Computed values

1. ErICl$_{2}$ (C2/m, monoclinic): r2SCAN+rVV10 effective hole mass for density of states calculations 11 m0, hole effective density of states (Nv) at 300 K 9.7e+20 per cm³, valence-band separation E$_{v1}$ − E$_{v2}$ 0.03 eV
2. C$_{12}$H$_{8}$Ag$_{3}$N$_{3}$O$_{7}$ (P$\bar{1}$, triclinic): r2SCAN+rVV10 effective hole mass for density of states calculations 9.4 m0, hole effective density of states (Nv) at 300 K 7.2e+20 per cm³, valence-band separation E$_{v1}$ − E$_{v2}$ 0.00 eV
3. GaAl2SnSe6 (C2/c): r2SCAN+rVV10 effective hole mass for density of states calculations 3.0 m0, hole effective density of states (Nv) at 300 K 1.3e+20 per cm³, spacing between the uppermost valence band and the next one of like spin 0.01 eV
4. palladium(II) fluoride (P2$_{1}$/c, monoclinic): r2SCAN+rVV10 effective hole mass for density of states calculations 5.6 m0, hole effective density of states (Nv) at 300 K 3.3e+20 per cm³, valence-band separation E$_{v1}$ − E$_{v2}$ 0.00 eV